Relaxed structures from a DFT study of these cases:
- a 2-atom Bi cluster on bare TaC(100)
- a single Bi adatom on bare TaC(100)
- a 3-atom Bi cluster on bare TaC(100)
- a 4-atom Bi cluster on bare TaC(100)
- a 5-atom Bi cluster on bare TaC(100)
- a 6-atom Bi cluster on bare TaC(100)

They can include metastable forms and reference structures, such as a clean host or a free molecule. Learned potentials proposed many of the starting structures, and made any amorphous part.

A slab (Bi4C52Ta52), relaxed in r2SCAN+rVV10 with the first 52 atoms held:
108
Lattice="11.3545 0 0 0 11.3545 0 0 0 25.2" pbc="T T F"
C 0 0 2
Ta 2.184 0.437 2
C 4.367 0.873 2
Ta 6.551 1.31 2
C 8.734 1.747 2
Ta 10.918 2.184 2
C 1.747 2.62 2
Ta 3.93 3.057 2
C 6.114 3.494 2
Ta 8.298 3.93 2
C 10.481 4.367 2
Ta 1.31 4.804 2
C 3.494 5.24 2
Ta 5.677 5.677 2
C 7.861 6.114 2
Ta 10.044 6.551 2
C 0.873 6.987 2
Ta 3.057 7.424 2
C 5.24 7.861 2
Ta 7.424 8.298 2
C 9.608 8.734 2
Ta 0.437 9.171 2
C 2.62 9.608 2
Ta 4.804 10.044 2
C 6.987 10.481 2
Ta 9.171 10.918 2
Ta 0 0 4.227
C 2.184 0.437 4.227
Ta 4.367 0.873 4.227
C 6.551 1.31 4.227
Ta 8.734 1.747 4.227
C 10.918 2.184 4.227
Ta 1.747 2.62 4.227
C 3.93 3.057 4.227
Ta 6.114 3.494 4.227
C 8.298 3.93 4.227
Ta 10.481 4.367 4.227
C 1.31 4.804 4.227
Ta 3.494 5.24 4.227
C 5.677 5.677 4.227
Ta 7.861 6.114 4.227
C 10.044 6.551 4.227
Ta 0.873 6.987 4.227
C 3.057 7.424 4.227
Ta 5.24 7.861 4.227
C 7.424 8.298 4.227
Ta 9.608 8.734 4.227
C 0.437 9.171 4.227
Ta 2.62 9.608 4.227
C 4.804 10.044 4.227
Ta 6.987 10.481 4.227
C 9.171 10.918 4.227
Ta 2.2 0.471 6.433
Ta 6.518 1.337 6.426
Ta 10.944 2.189 6.414
Ta 3.934 3.037 6.44
Ta 8.277 3.922 6.416
Ta 1.321 4.778 6.411
Ta 5.682 5.647 6.415
Ta 10.043 6.551 6.406
Ta 3.057 7.428 6.394
Ta 7.423 8.292 6.396
Ta 0.436 9.178 6.402
Ta 4.799 10.069 6.419
Ta 9.166 10.921 6.404
C 0.003 0.006 6.475
C 4.365 0.876 6.487
C 8.734 1.747 6.477
C 1.754 2.62 6.464
C 6.109 3.491 6.464
C 10.479 4.367 6.482
C 3.497 5.239 6.492
C 7.86 6.111 6.48
C 0.876 6.984 6.475
C 5.239 7.861 6.475
C 9.606 8.737 6.475
C 2.618 9.616 6.478
C 6.984 10.487 6.48
Ta 8.734 1.745 8.55
Ta 0.872 6.983 8.544
Ta 5.241 7.862 8.544
Ta 9.609 8.735 8.546
Ta 11.351 0 8.55
Ta 1.762 2.644 8.64
Ta 6.095 3.503 8.644
Ta 10.479 4.364 8.553
Ta 3.493 5.255 8.567
Ta 7.861 6.115 8.553
Ta 2.615 9.604 8.551
Ta 6.99 10.483 8.552
C 2.17 0.414 8.674
Ta 4.369 0.863 8.659
C 6.568 1.297 8.676
C 10.908 2.184 8.712
C 3.931 3.067 8.694
C 8.311 3.936 8.707
C 1.31 4.816 8.724
C 5.675 5.689 8.717
C 10.045 6.553 8.722
C 3.056 7.427 8.721
C 7.424 8.297 8.721
C 0.432 9.171 8.723
C 4.803 10.035 8.718
C 9.168 10.917 8.72
Bi 1.843 1.88 11.522
Bi 6.336 3.033 11.581
Bi 4.596 0.496 11.823
Bi 3.915 3.055 13.298

A slab (Bi4C52Ta52), relaxed in r2SCAN+rVV10 with the first 52 atoms held:
108
Lattice="11.3545 0 0 0 11.3545 0 0 0 25.2" pbc="T T F"
C 0 0 2
Ta 2.184 0.437 2
C 4.367 0.873 2
Ta 6.551 1.31 2
C 8.734 1.747 2
Ta 10.918 2.184 2
C 1.747 2.62 2
Ta 3.93 3.057 2
C 6.114 3.494 2
Ta 8.298 3.93 2
C 10.481 4.367 2
Ta 1.31 4.804 2
C 3.494 5.24 2
Ta 5.677 5.677 2
C 7.861 6.114 2
Ta 10.044 6.551 2
C 0.873 6.987 2
Ta 3.057 7.424 2
C 5.24 7.861 2
Ta 7.424 8.298 2
C 9.608 8.734 2
Ta 0.437 9.171 2
C 2.62 9.608 2
Ta 4.804 10.044 2
C 6.987 10.481 2
Ta 9.171 10.918 2
Ta 0 0 4.227
C 2.184 0.437 4.227
Ta 4.367 0.873 4.227
C 6.551 1.31 4.227
Ta 8.734 1.747 4.227
C 10.918 2.184 4.227
Ta 1.747 2.62 4.227
C 3.93 3.057 4.227
Ta 6.114 3.494 4.227
C 8.298 3.93 4.227
Ta 10.481 4.367 4.227
C 1.31 4.804 4.227
Ta 3.494 5.24 4.227
C 5.677 5.677 4.227
Ta 7.861 6.114 4.227
C 10.044 6.551 4.227
Ta 0.873 6.987 4.227
C 3.057 7.424 4.227
Ta 5.24 7.861 4.227
C 7.424 8.298 4.227
Ta 9.608 8.734 4.227
C 0.437 9.171 4.227
Ta 2.62 9.608 4.227
C 4.804 10.044 4.227
Ta 6.987 10.481 4.227
C 9.171 10.918 4.227
Ta 2.182 0.448 6.406
Ta 6.543 1.333 6.414
Ta 10.915 2.192 6.4
Ta 1.321 4.804 6.407
Ta 5.681 5.661 6.433
Ta 10.038 6.546 6.411
Ta 3.069 7.407 6.426
Ta 7.42 8.278 6.425
Ta 0.438 9.174 6.4
Ta 4.803 10.042 6.399
Ta 9.171 10.919 6.396
C -0.001 0.006 6.477
C 4.368 0.876 6.485
C 8.731 1.749 6.487
C 1.75 2.628 6.485
Ta 3.957 3.084 6.465
C 6.112 3.499 6.464
Ta 8.261 3.944 6.46
C 10.478 4.371 6.483
C 3.5 5.241 6.471
C 7.857 6.112 6.471
C 0.874 6.987 6.481
C 5.242 7.858 6.473
C 9.607 8.733 6.479
C 2.622 9.609 6.478
C 6.986 10.483 6.478
Ta 0.004 0.002 8.548
Ta 2.616 9.601 8.55
Ta 6.989 10.479 8.548
Ta 4.364 0.852 8.56
Ta 8.742 1.735 8.559
Ta 1.744 2.623 8.564
Ta 10.484 4.371 8.561
Ta 3.493 5.264 8.606
C 5.676 5.685 8.609
Ta 7.854 6.137 8.604
Ta 0.869 6.99 8.553
Ta 5.239 7.869 8.574
Ta 9.608 8.741 8.551
C 2.179 0.435 8.726
C 6.553 1.301 8.724
C 10.918 2.181 8.729
C 3.906 3.035 8.688
Ta 6.116 3.487 8.655
C 8.327 3.919 8.691
C 1.302 4.811 8.72
C 10.052 6.56 8.714
C 3.051 7.436 8.73
C 7.428 8.307 8.731
C 0.436 9.175 8.725
C 4.803 10.047 8.726
C 9.171 10.917 8.724
Bi 4.353 3.827 11.306
Bi 7.549 4.532 11.325
Bi 5.377 6.751 11.738
Bi 5.809 4.829 13.886

A slab (Bi4C52Ta52), relaxed in RPBE with the first 52 atoms held:
108
Lattice="11.3545 0 0 0 11.3545 0 0 0 25.2" pbc="T T F"
C 0 0 2
Ta 2.184 0.437 2
C 4.367 0.873 2
Ta 6.551 1.31 2
C 8.734 1.747 2
Ta 10.918 2.184 2
C 1.747 2.62 2
Ta 3.93 3.057 2
C 6.114 3.494 2
Ta 8.298 3.93 2
C 10.481 4.367 2
Ta 1.31 4.804 2
C 3.494 5.24 2
Ta 5.677 5.677 2
C 7.861 6.114 2
Ta 10.044 6.551 2
C 0.873 6.987 2
Ta 3.057 7.424 2
C 5.24 7.861 2
Ta 7.424 8.298 2
C 9.608 8.734 2
Ta 0.437 9.171 2
C 2.62 9.608 2
Ta 4.804 10.044 2
C 6.987 10.481 2
Ta 9.171 10.918 2
Ta 0 0 4.227
C 2.184 0.437 4.227
Ta 4.367 0.873 4.227
C 6.551 1.31 4.227
Ta 8.734 1.747 4.227
C 10.918 2.184 4.227
Ta 1.747 2.62 4.227
C 3.93 3.057 4.227
Ta 6.114 3.494 4.227
C 8.298 3.93 4.227
Ta 10.481 4.367 4.227
C 1.31 4.804 4.227
Ta 3.494 5.24 4.227
C 5.677 5.677 4.227
Ta 7.861 6.114 4.227
C 10.044 6.551 4.227
Ta 0.873 6.987 4.227
C 3.057 7.424 4.227
Ta 5.24 7.861 4.227
C 7.424 8.298 4.227
Ta 9.608 8.734 4.227
C 0.437 9.171 4.227
Ta 2.62 9.608 4.227
C 4.804 10.044 4.227
Ta 6.987 10.481 4.227
C 9.171 10.918 4.227
Ta 6.534 1.285 6.445
Ta 10.926 2.176 6.422
Ta 3.935 3.04 6.437
Ta 8.293 3.925 6.421
Ta 1.309 4.811 6.426
Ta 5.671 5.692 6.429
Ta 10.041 6.562 6.44
Ta 7.401 8.323 6.447
Ta 9.156 10.905 6.446
Ta 2.211 0.421 6.461
C 4.367 0.873 6.513
C 8.733 1.741 6.509
C 1.751 2.618 6.505
C 6.113 3.494 6.504
C 10.478 4.367 6.501
C 3.493 5.244 6.504
C 7.855 6.117 6.507
C 0.873 6.991 6.518
Ta 3.061 7.448 6.472
C 5.233 7.869 6.526
C 9.603 8.733 6.509
Ta 0.45 9.173 6.477
C 2.628 9.608 6.536
Ta 4.81 10.058 6.477
C 6.986 10.481 6.509
C 0.005 11.351 6.521
Ta 11.351 0.037 8.643
Ta 8.732 1.746 8.602
Ta 1.745 2.631 8.601
Ta 6.115 3.495 8.6
Ta 10.468 4.36 8.596
Ta 3.498 5.236 8.601
Ta 7.847 6.111 8.603
Ta 9.565 8.72 8.635
Ta 4.366 0.894 8.717
Ta 0.876 6.943 8.652
C 3.037 7.397 8.736
Ta 5.242 7.869 8.697
C 0.435 9.171 8.672
Ta 2.66 9.614 8.745
C 4.816 10.06 8.7
Ta 6.992 10.497 8.71
C 2.175 0.447 8.767
C 6.564 1.329 8.772
C 10.917 2.186 8.805
C 3.927 3.066 8.793
C 8.295 3.933 8.791
C 1.304 4.803 8.806
C 5.669 5.677 8.802
C 10.027 6.537 8.765
C 7.432 8.279 8.776
C 9.173 10.927 8.765
Bi 0.364 9.142 11.01
Bi 3.98 8.702 11.622
Bi 6.748 10.086 11.75
Bi 4.277 0.409 11.809

A slab (Bi4C52Ta52), relaxed in PBEsol with the first 52 atoms held:
108
Lattice="11.3545 0 0 0 11.3545 0 0 0 25.2" pbc="T T F"
C 0 0 2
Ta 2.184 0.437 2
C 4.367 0.873 2
Ta 6.551 1.31 2
C 8.734 1.747 2
Ta 10.918 2.184 2
C 1.747 2.62 2
Ta 3.93 3.057 2
C 6.114 3.494 2
Ta 8.298 3.93 2
C 10.481 4.367 2
Ta 1.31 4.804 2
C 3.494 5.24 2
Ta 5.677 5.677 2
C 7.861 6.114 2
Ta 10.044 6.551 2
C 0.873 6.987 2
Ta 3.057 7.424 2
C 5.24 7.861 2
Ta 7.424 8.298 2
C 9.608 8.734 2
Ta 0.437 9.171 2
C 2.62 9.608 2
Ta 4.804 10.044 2
C 6.987 10.481 2
Ta 9.171 10.918 2
Ta 0 0 4.227
C 2.184 0.437 4.227
Ta 4.367 0.873 4.227
C 6.551 1.31 4.227
Ta 8.734 1.747 4.227
C 10.918 2.184 4.227
Ta 1.747 2.62 4.227
C 3.93 3.057 4.227
Ta 6.114 3.494 4.227
C 8.298 3.93 4.227
Ta 10.481 4.367 4.227
C 1.31 4.804 4.227
Ta 3.494 5.24 4.227
C 5.677 5.677 4.227
Ta 7.861 6.114 4.227
C 10.044 6.551 4.227
Ta 0.873 6.987 4.227
C 3.057 7.424 4.227
Ta 5.24 7.861 4.227
C 7.424 8.298 4.227
Ta 9.608 8.734 4.227
C 0.437 9.171 4.227
Ta 2.62 9.608 4.227
C 4.804 10.044 4.227
Ta 6.987 10.481 4.227
C 9.171 10.918 4.227
Ta 2.211 0.422 6.415
Ta 6.534 1.285 6.401
Ta 10.925 2.176 6.383
Ta 3.935 3.04 6.394
Ta 8.293 3.925 6.382
Ta 1.308 4.811 6.385
Ta 5.671 5.693 6.389
Ta 10.041 6.562 6.399
Ta 3.062 7.448 6.428
Ta 7.4 8.325 6.405
Ta 0.452 9.173 6.437
Ta 4.811 10.059 6.431
Ta 9.156 10.904 6.403
C 4.367 0.872 6.464
C 8.732 1.74 6.465
C 1.75 2.617 6.463
C 6.112 3.493 6.462
C 10.478 4.368 6.458
C 3.493 5.244 6.461
C 7.856 6.119 6.463
C 0.875 6.99 6.469
C 5.233 7.87 6.476
C 9.601 8.733 6.464
C 2.629 9.608 6.483
C 6.985 10.481 6.459
C 0.005 11.352 6.473
Ta 8.729 1.746 8.526
Ta 1.744 2.63 8.524
Ta 6.114 3.494 8.524
Ta 10.467 4.359 8.519
Ta 3.5 5.236 8.525
Ta 7.849 6.112 8.527
Ta 11.348 0.04 8.561
Ta 4.365 0.894 8.618
Ta 0.88 6.939 8.568
Ta 5.248 7.87 8.608
Ta 9.563 8.72 8.554
C 0.432 9.171 8.582
Ta 2.661 9.621 8.644
C 4.816 10.06 8.613
Ta 6.989 10.5 8.61
C 2.173 0.448 8.679
C 6.563 1.327 8.688
C 10.916 2.186 8.708
C 3.927 3.064 8.704
C 8.295 3.934 8.698
C 1.304 4.803 8.708
C 5.67 5.678 8.709
C 10.029 6.538 8.678
C 3.033 7.392 8.654
C 7.435 8.276 8.685
C 9.172 10.927 8.684
Bi 0.408 9.147 10.86
Bi 3.906 8.644 11.395
Bi 6.657 9.954 11.541
Bi 4.242 0.287 11.615

A slab (Bi4C52Ta52), relaxed in RPBE with the first 52 atoms held:
108
Lattice="11.3545 0 0 0 11.3545 0 0 0 25.2" pbc="T T F"
C 0 0 2
Ta 2.184 0.437 2
C 4.367 0.873 2
Ta 6.551 1.31 2
C 8.734 1.747 2
Ta 10.918 2.184 2
C 1.747 2.62 2
Ta 3.93 3.057 2
C 6.114 3.494 2
Ta 8.298 3.93 2
C 10.481 4.367 2
Ta 1.31 4.804 2
C 3.494 5.24 2
Ta 5.677 5.677 2
C 7.861 6.114 2
Ta 10.044 6.551 2
C 0.873 6.987 2
Ta 3.057 7.424 2
C 5.24 7.861 2
Ta 7.424 8.298 2
C 9.608 8.734 2
Ta 0.437 9.171 2
C 2.62 9.608 2
Ta 4.804 10.044 2
C 6.987 10.481 2
Ta 9.171 10.918 2
Ta 0 0 4.227
C 2.184 0.437 4.227
Ta 4.367 0.873 4.227
C 6.551 1.31 4.227
Ta 8.734 1.747 4.227
C 10.918 2.184 4.227
Ta 1.747 2.62 4.227
C 3.93 3.057 4.227
Ta 6.114 3.494 4.227
C 8.298 3.93 4.227
Ta 10.481 4.367 4.227
C 1.31 4.804 4.227
Ta 3.494 5.24 4.227
C 5.677 5.677 4.227
Ta 7.861 6.114 4.227
C 10.044 6.551 4.227
Ta 0.873 6.987 4.227
C 3.057 7.424 4.227
Ta 5.24 7.861 4.227
C 7.424 8.298 4.227
Ta 9.608 8.734 4.227
C 0.437 9.171 4.227
Ta 2.62 9.608 4.227
C 4.804 10.044 4.227
Ta 6.987 10.481 4.227
C 9.171 10.918 4.227
Ta 10.938 2.188 6.448
Ta 8.278 3.924 6.449
Ta 1.321 4.785 6.444
Ta 10.044 6.55 6.439
Ta 3.057 7.425 6.429
Ta 7.423 8.294 6.429
Ta 0.436 9.176 6.438
Ta 9.168 10.921 6.438
C 0.002 0.005 6.5
Ta 2.195 0.464 6.468
C 4.364 0.876 6.521
Ta 6.523 1.333 6.462
C 8.734 1.747 6.502
C 1.753 2.62 6.499
Ta 3.936 3.042 6.476
C 6.109 3.493 6.503
C 10.479 4.367 6.507
C 3.497 5.239 6.518
Ta 5.681 5.651 6.451
C 7.86 6.112 6.503
C 0.875 6.985 6.501
C 5.239 7.861 6.499
C 9.606 8.736 6.501
C 2.619 9.614 6.504
Ta 4.799 10.065 6.451
C 6.984 10.486 6.507
Ta 8.732 1.746 8.602
Ta 10.479 4.365 8.606
Ta 3.495 5.254 8.624
Ta 7.863 6.119 8.604
Ta 0.87 6.984 8.6
Ta 5.242 7.862 8.596
Ta 9.607 8.734 8.602
Ta 2.615 9.599 8.606
Ta 6.988 10.482 8.606
Ta 11.346 11.351 8.607
C 2.169 0.41 8.735
Ta 4.367 0.865 8.716
Ta 1.757 2.644 8.693
Ta 6.1 3.501 8.715
C 6.563 1.302 8.754
C 10.908 2.184 8.784
C 3.932 3.068 8.759
C 8.31 3.936 8.778
C 1.31 4.812 8.799
C 5.677 5.692 8.781
C 10.045 6.553 8.793
C 3.057 7.426 8.792
C 7.423 8.298 8.792
C 0.431 9.17 8.794
C 4.801 10.036 8.789
C 9.166 10.917 8.792
Bi 1.998 1.58 11.543
Bi 6.283 3.355 11.799
Bi 4.919 0.606 12.097
Bi 3.802 3.067 13.51

A slab (Bi4C52Ta52), relaxed in PBEsol with the first 52 atoms held:
108
Lattice="11.3545 0 0 0 11.3545 0 0 0 25.2" pbc="T T F"
C 0 0 2
Ta 2.184 0.437 2
C 4.367 0.873 2
Ta 6.551 1.31 2
C 8.734 1.747 2
Ta 10.918 2.184 2
C 1.747 2.62 2
Ta 3.93 3.057 2
C 6.114 3.494 2
Ta 8.298 3.93 2
C 10.481 4.367 2
Ta 1.31 4.804 2
C 3.494 5.24 2
Ta 5.677 5.677 2
C 7.861 6.114 2
Ta 10.044 6.551 2
C 0.873 6.987 2
Ta 3.057 7.424 2
C 5.24 7.861 2
Ta 7.424 8.298 2
C 9.608 8.734 2
Ta 0.437 9.171 2
C 2.62 9.608 2
Ta 4.804 10.044 2
C 6.987 10.481 2
Ta 9.171 10.918 2
Ta 0 0 4.227
C 2.184 0.437 4.227
Ta 4.367 0.873 4.227
C 6.551 1.31 4.227
Ta 8.734 1.747 4.227
C 10.918 2.184 4.227
Ta 1.747 2.62 4.227
C 3.93 3.057 4.227
Ta 6.114 3.494 4.227
C 8.298 3.93 4.227
Ta 10.481 4.367 4.227
C 1.31 4.804 4.227
Ta 3.494 5.24 4.227
C 5.677 5.677 4.227
Ta 7.861 6.114 4.227
C 10.044 6.551 4.227
Ta 0.873 6.987 4.227
C 3.057 7.424 4.227
Ta 5.24 7.861 4.227
C 7.424 8.298 4.227
Ta 9.608 8.734 4.227
C 0.437 9.171 4.227
Ta 2.62 9.608 4.227
C 4.804 10.044 4.227
Ta 6.987 10.481 4.227
C 9.171 10.918 4.227
Ta 2.196 0.459 6.43
Ta 6.521 1.33 6.417
Ta 10.937 2.188 6.403
Ta 3.939 3.041 6.424
Ta 8.277 3.922 6.406
Ta 1.318 4.788 6.393
Ta 5.684 5.652 6.401
Ta 10.043 6.551 6.399
Ta 3.055 7.43 6.39
Ta 7.422 8.297 6.39
Ta 0.433 9.177 6.396
Ta 4.8 10.068 6.407
Ta 9.172 10.922 6.399
C 0.002 0.006 6.456
C 4.364 0.875 6.463
C 8.735 1.746 6.461
C 1.755 2.619 6.462
C 6.109 3.492 6.451
C 10.478 4.367 6.463
C 3.498 5.24 6.472
C 7.859 6.112 6.463
C 0.874 6.986 6.457
C 5.239 7.862 6.459
C 9.605 8.737 6.457
C 2.618 9.616 6.459
C 6.985 10.488 6.466
Ta 8.729 1.747 8.531
Ta 10.477 4.364 8.529
Ta 3.497 5.256 8.541
Ta 7.861 6.116 8.53
Ta 0.87 6.982 8.52
Ta 5.243 7.862 8.522
Ta 9.605 8.733 8.524
Ta 2.615 9.594 8.531
Ta 6.99 10.488 8.537
Ta 11.342 11.349 8.531
C 2.168 0.403 8.641
Ta 4.372 0.864 8.624
Ta 1.758 2.659 8.595
Ta 6.098 3.503 8.605
C 6.566 1.306 8.659
C 10.909 2.186 8.696
C 3.934 3.072 8.666
C 8.312 3.937 8.69
C 1.311 4.811 8.708
C 5.676 5.692 8.692
C 10.044 6.554 8.7
C 3.056 7.424 8.698
C 7.422 8.299 8.698
C 0.43 9.17 8.699
C 4.797 10.033 8.694
C 9.166 10.918 8.701
Bi 2.246 1.244 11.211
Bi 6.358 3.288 11.605
Bi 5.232 0.495 11.722
Bi 3.956 2.752 13.256

A slab (Bi5C52Ta52), relaxed in r2SCAN+rVV10 with the first 52 atoms held:
109
Lattice="11.3545 0 0 0 11.3545 0 0 0 25.2" pbc="T T F"
C 0 0 2
Ta 2.184 0.437 2
C 4.367 0.873 2
Ta 6.551 1.31 2
C 8.734 1.747 2
Ta 10.918 2.184 2
C 1.747 2.62 2
Ta 3.93 3.057 2
C 6.114 3.494 2
Ta 8.298 3.93 2
C 10.481 4.367 2
Ta 1.31 4.804 2
C 3.494 5.24 2
Ta 5.677 5.677 2
C 7.861 6.114 2
Ta 10.044 6.551 2
C 0.873 6.987 2
Ta 3.057 7.424 2
C 5.24 7.861 2
Ta 7.424 8.298 2
C 9.608 8.734 2
Ta 0.437 9.171 2
C 2.62 9.608 2
Ta 4.804 10.044 2
C 6.987 10.481 2
Ta 9.171 10.918 2
Ta 0 0 4.227
C 2.184 0.437 4.227
Ta 4.367 0.873 4.227
C 6.551 1.31 4.227
Ta 8.734 1.747 4.227
C 10.918 2.184 4.227
Ta 1.747 2.62 4.227
C 3.93 3.057 4.227
Ta 6.114 3.494 4.227
C 8.298 3.93 4.227
Ta 10.481 4.367 4.227
C 1.31 4.804 4.227
Ta 3.494 5.24 4.227
C 5.677 5.677 4.227
Ta 7.861 6.114 4.227
C 10.044 6.551 4.227
Ta 0.873 6.987 4.227
C 3.057 7.424 4.227
Ta 5.24 7.861 4.227
C 7.424 8.298 4.227
Ta 9.608 8.734 4.227
C 0.437 9.171 4.227
Ta 2.62 9.608 4.227
C 4.804 10.044 4.227
Ta 6.987 10.481 4.227
C 9.171 10.918 4.227
Ta 2.199 0.455 6.414
Ta 6.537 1.318 6.43
Ta 10.902 2.176 6.446
Ta 3.953 3.037 6.401
Ta 8.281 3.907 6.421
Ta 1.315 4.785 6.401
Ta 5.696 5.662 6.41
Ta 10.032 6.54 6.403
Ta 3.071 7.433 6.382
Ta 7.421 8.315 6.449
Ta 0.424 9.177 6.387
Ta 4.821 10.072 6.419
Ta 9.149 10.927 6.446
C 11.351 0.001 6.493
C 4.369 0.871 6.477
C 8.724 1.739 6.506
C 1.751 2.62 6.482
C 6.119 3.493 6.473
C 10.48 4.358 6.494
C 3.501 5.239 6.485
C 7.862 6.11 6.485
C 0.875 6.981 6.476
C 5.246 7.866 6.491
C 9.602 8.734 6.491
C 2.622 9.615 6.483
C 6.987 10.492 6.509
Ta 3.501 5.241 8.549
Ta 0.891 6.981 8.537
Ta 2.616 9.606 8.546
C 6.531 1.323 8.618
C 10.919 2.177 8.599
Ta 1.798 2.63 8.585
Ta 6.098 3.501 8.642
Ta 10.478 4.4 8.596
Ta 7.867 6.07 8.586
Ta 5.199 7.858 8.59
C 7.428 8.299 8.601
Ta 9.653 8.727 8.591
Ta 0.015 11.314 8.594
C 2.189 0.424 8.703
Ta 4.355 0.869 8.65
Ta 8.687 1.746 8.685
C 3.915 3.072 8.71
C 8.311 3.942 8.709
C 1.319 4.811 8.7
C 5.673 5.68 8.702
C 10.06 6.535 8.714
C 3.059 7.42 8.732
C 0.441 9.165 8.744
C 4.795 10.032 8.69
Ta 6.977 10.526 8.693
C 9.197 10.896 8.668
Bi 11.004 2.186 10.893
Bi 7.426 8.22 10.895
Bi 7.806 0.471 11.515
Bi 4.769 0.715 11.638
Bi 6.404 3.176 11.628

A slab (Bi5C52Ta52), relaxed in r2SCAN+rVV10 with the first 52 atoms held:
109
Lattice="11.3545 0 0 0 11.3545 0 0 0 25.2" pbc="T T F"
C 0 0 2
Ta 2.184 0.437 2
C 4.367 0.873 2
Ta 6.551 1.31 2
C 8.734 1.747 2
Ta 10.918 2.184 2
C 1.747 2.62 2
Ta 3.93 3.057 2
C 6.114 3.494 2
Ta 8.298 3.93 2
C 10.481 4.367 2
Ta 1.31 4.804 2
C 3.494 5.24 2
Ta 5.677 5.677 2
C 7.861 6.114 2
Ta 10.044 6.551 2
C 0.873 6.987 2
Ta 3.057 7.424 2
C 5.24 7.861 2
Ta 7.424 8.298 2
C 9.608 8.734 2
Ta 0.437 9.171 2
C 2.62 9.608 2
Ta 4.804 10.044 2
C 6.987 10.481 2
Ta 9.171 10.918 2
Ta 0 0 4.227
C 2.184 0.437 4.227
Ta 4.367 0.873 4.227
C 6.551 1.31 4.227
Ta 8.734 1.747 4.227
C 10.918 2.184 4.227
Ta 1.747 2.62 4.227
C 3.93 3.057 4.227
Ta 6.114 3.494 4.227
C 8.298 3.93 4.227
Ta 10.481 4.367 4.227
C 1.31 4.804 4.227
Ta 3.494 5.24 4.227
C 5.677 5.677 4.227
Ta 7.861 6.114 4.227
C 10.044 6.551 4.227
Ta 0.873 6.987 4.227
C 3.057 7.424 4.227
Ta 5.24 7.861 4.227
C 7.424 8.298 4.227
Ta 9.608 8.734 4.227
C 0.437 9.171 4.227
Ta 2.62 9.608 4.227
C 4.804 10.044 4.227
Ta 6.987 10.481 4.227
C 9.171 10.918 4.227
Ta 2.17 0.434 6.4
Ta 3.935 3.06 6.396
Ta 8.3 3.916 6.4
Ta 1.313 4.8 6.396
Ta 5.674 5.682 6.396
Ta 10.042 6.565 6.4
Ta 3.053 7.421 6.396
Ta 4.818 10.047 6.4
C 4.37 0.872 6.483
Ta 6.596 1.282 6.467
C 8.737 1.738 6.492
Ta 10.889 2.138 6.467
C 1.744 2.616 6.485
C 6.118 3.491 6.485
C 10.479 4.365 6.483
C 3.494 5.24 6.476
C 7.862 6.117 6.482
C 0.869 6.99 6.485
C 5.243 7.865 6.485
Ta 7.453 8.343 6.467
C 9.605 8.743 6.492
Ta 0.391 9.2 6.467
C 2.618 9.61 6.482
C 6.996 10.484 6.492
Ta 9.171 10.918 6.456
C 11.346 11.352 6.492
Ta 3.494 5.24 8.546
Ta 4.356 0.876 8.556
Ta 1.756 2.627 8.56
Ta 6.107 3.503 8.56
Ta 10.484 4.378 8.556
Ta 7.858 6.103 8.556
Ta 0.881 6.978 8.56
Ta 5.231 7.854 8.56
Ta 2.631 9.605 8.556
C 9.171 10.918 8.606
C 2.196 0.437 8.703
C 6.507 1.341 8.66
Ta 8.735 1.754 8.714
C 10.949 2.227 8.659
C 3.929 3.062 8.722
C 8.297 3.943 8.704
C 1.315 4.806 8.721
C 5.672 5.675 8.722
C 10.045 6.538 8.704
C 3.059 7.419 8.722
C 7.393 8.254 8.659
Ta 9.606 8.727 8.714
C 0.48 9.14 8.659
C 4.791 10.044 8.704
Ta 6.981 10.482 8.714
Ta 0.007 11.353 8.714
Bi 7.151 0.917 11.201
Bi 10.524 1.583 11.202
Bi 7.816 8.897 11.2
Bi 11.191 9.563 11.201
Bi 9.171 10.917 13.2
